Simulation summary

According to B3PW91, Mg₆CrWN₈ in Cm, #8 (remark: doubtful: it includes the strain energy of another functional's geometry) has a ΔH_mix relative to Mg₃CrN₄ (C2/m) and Mg₃WN₄ (C2/m) of 9.325 meV atom⁻¹.